{"formula": "löllingite-type RuAs2", "xc": "r2SCAN", "modulus of rigidity [GPa]": 119, "modulus of elasticity in tension [GPa]": 288}